With r2SCAN+rVV10, we obtain for the etch step (*O)Si(OH)3 + H2O(g) → *OH + Si(OH)4(g) (H2O breaking the last Si-O back bond, with a neighbouring group of the surface as the proton's relay; once the site has reacted with 2 H2O) on amorphous SiO2 with 4.1 OH per nm² (at the Si that starts bonded to O at 1.61, O at 1.61, O at 1.63 and O at 1.65 Å, whose 1.63 Å bond breaks, 1.45 nm² cell) (remark: one patch of a glass that a learned potential made; one site of one small amorphous model; the surface is metastable, as it has a lower form) a vacuum-aligned HOMO level of the starting slab of -8.03 eV, a vacuum-referenced lowest unoccupied eigenvalue of the slab prior to the step of -1.81 eV, a vacuum-aligned highest occupied level of the product slab, free of gaseous products of -8.42 eV and a lowest unoccupied energy level of the slab relative to vacuum after the reaction step and removal of any gaseous product of -2.21 eV.